crystal & system & theory & remark & result \\
\hline
Si in place of one Rh atom 4.0 Å below the Rh(110) surface & - & RPBE on rescaled rev-vdW-DF2 geometries & the same calculation in rev-vdW-DF2 missed its lab check on pure metals & substitution energy E$_{sub}$ (Si on the Rh site, elemental solid reference states) -1.39 eV; segregation energy relative to the equivalent site 5.2 Å below the surface (negative if this site is favored) -0.04 eV \\
CHCHCHC* → CHCHC* + CH* on Ir(111) & - & rev-vdW-DF2 & not checked against measurements & surface reaction energy ΔE, each adsorbate in its own cell -0.22 eV \\
Si dangling bond (backed by two O and one Si) with added NH2 near the interface of SiO2 on Si(110) & distance from interface 1 into the amorphous SiO$_2$: 1.4 Å & HISS & one site in one model; the site was built around H, so may be tight; a lower structure may be missing; not checked against measurements & passivation reaction energy (negative if exothermic) exchanging atoms with N2 molecules and H2 molecules (Fermi level at mid-gap of Si) -3.05 eV; passivation energy with NH$_3$, releasing 1/2 H$_2$ (negative if exothermic, Fermi level at Si midgap) -1.82 eV \\
normal-density amorphous SiO$_2$ generated by bond switching & one N2 molecule, at rest in the deepest energy well of a single cell, centered 2.82 Å from the closest atom of the undisturbed matrix, with a closest contact of 2.89 Å between N and O & r2SCAN+rVV10 & the glass is a bond-switching model & net molecular charge (Bader) -0.01 e; bond length r of the molecule 1.111 Å; largest single-atom displacement of the glass network 0.09 Å; energy cost of deforming the glass 0.02 eV \\
amorphous In-Ga-Zn oxide (In:Ga:Zn = 2:2:1) & O atom (bonded to 2 In and 1 Ga at 1.84 to 2.22 Å), defect-free, quenched sample 6 & HSE06 on r2SCAN geometries & such values missed their lab check; a learned potential made the glass & ¹⁷O NMR quadrupolar coupling parameter C_Q 5.21 MHz \\
Al(C$_2$H$_5$)Cl on the Al/Sc-terminated (111) surface of Al$_3$Sc & - & rev-vdW-DF2 & - & shortest aluminum-aluminum bond from adsorbate to surface 2.67 Å; shortest interfacial Al–Sc bond, adsorbate Al to surface Sc 3.00 Å; shortest interfacial Cl–Sc bond, adsorbate Cl to surface Sc 2.60 Å; Al-C bond length of the adsorbed species 1.98 Å; C-H bond length of the adsorbed species 1.10 Å; C–C bond length in the adsorbate 1.53 Å \\
Au3 cluster on freestanding monolayer MoS$_2$ with one in 16 top S atoms missing & no chemical reaction with the support & rev-vdW-DF2 & the same calculation in r2SCAN+rVV10 missed its lab check; the flat form isn't level & energy of the heaped or upright form less the flat-lying form -0.27 eV \\
InGaZnO$_4$ quenched into the amorphous state at 270 K ps⁻¹ & H atom (neighbours Zn at 1.65 Å (which has 4 O), In at 1.88 Å (5 O); nearest O at 2.69 and 2.76 Å) at interstitial H (charge -1; as H on metal; nearest metals Zn at 1.6 Å, In at 1.9 Å, Zn at 2.9 Å, In at 3.1 Å and Ga at 3.2 Å) & LAK on r2SCAN geometries & such values missed their lab check, which had only other elements; a learned potential made the glass; usually not the lowest form at this charge & C_Q(²H) 0.085 MHz; asymmetry parameter η of the electric field gradient tensor 0.04 \\